Calculated properties

formula  case  method  quadrupole coupling eQVzz/h of ¹⁷O [MHz]  net spin on the atom (in its Voronoi cell) [electrons]
α-quartz silicon(IV) oxide  Zr_Si-O_i associate, charge +2, spin 1, about C1 symmetry, nucleus: O with 2 Si at 1.62 Å, 2.85 Å from the atom with the most spin  r²SCAN on HSE06 geometries  -5.05  0.014